Computed values

formula & theory & remark & relative energy of the substitutional Cl–vacancy pair on Mo sites, referenced to the most stable Cl state there [eV] \\
\hline
Cl diffusion along the Σ5 (210)[001] symmetric tilt grain boundary in bcc Mo & r2SCAN & this method missed its lab check; may depend on the cell's width & 0.77 \\